{"compound": "C6H10BF4N3O2", "space_group": "P2_1, No. 4", "method": "r2SCAN+rVV10", "electrons per atom (filled shells, O 2p)": 4.7, "band centre from the valence band top (filled shells, O 2p) [eV]": -2.52, "electrons per atom (filled shells, N 2p)": 3.7, "band centre from the valence band top (filled shells, N 2p) [eV]": -6.58, "electrons per atom (filled shells, F 2p)": 5.6, "band centre from the valence band top (filled shells, F 2p) [eV]": -4.25}